Computed values

Compound & Symmetry & Method & Calculated least direct gap with spin-orbit coupling [eV] \\
\hline
SnGeO3 & C2/c & r2SCAN & 2.16 \\